First-principles data

## (11-20)-oriented Sc2N surface [R-3m], film thickness 4.8 Å
GGA-PBEsol results
density of states within about 0.2 eV of the Fermi energy: 1.246 states/eV per atom

## Ni2Sn3 [R-3c]
BLYP results
density of states within about 0.2 eV of the Fermi energy: 0.474 states/eV per atom

## MnFe2Ge, (110)-oriented film, approx. thickness 8 Å, Co instead of the outermost Fe
PBEsol+DMFT results
largest screened d-shell local moment in the paramagnetic phase: 3.367 μ_B
maximum short-time (τ = 0) d-shell moment: 3.548 μ_B

## Mn4CuAl5 [P4/mmm], (110) surface, 3.9 Å film
GGA-PBEsol results
work function: 4.5 eV